PET-OMAD-S (machine-learned potential) predicts that orthorhombic Te4TiZr (space group Cmc21) (remark: doubtful: it includes the strain energy of another functional's geometry) has an E_f of -0.65 eV atom⁻¹.

rVV10 predicts that Sn3CdO4 (space group P4mm) has an E_f of -1.26 eV atom⁻¹.

vdW-DF2 gives monoclinic C2N2NbTi5 (space group C2) an E_f of -1.11 eV atom⁻¹.

optB88-vdW predicts that Ge3Si (space group P3m1) has an E_f of 0.03 eV atom⁻¹.